DFT results

Task: estimate the HISS result for Br incorporated on the O sublattice in m-HfO2 (on O bonded to 3 Hf at 2.08 Å on average, magnetization 0 μB per cell at charge +1 and 1 μB per cell at charge 0).
Answer: ΔQ in the one-dimensional configuration coordinate diagram (+1/0) 2.44 amu^½ Å and maximum ionic displacement between the +1 and 0 charge states 0.18 Å